DFT results

Si(111):H with one H per top Si, etch step (*Si)GeBr3 + H(g) → *Si• + GeHBr3(g) (H• breaking the last Ge-Si back bond, from the Ge side), 1.15 nm² surface cell by RPBE//r2SCAN+rVV10 (remark: r2SCAN+rVV10 missed its lab check on barriers; its electronic state is in doubt; semilocal DFT tends to lower or remove radicals' barriers; the saddle covers only a later part of the step; the saddle covers only part of the step) -> backward barrier from the adsorbed product state 1.09 eV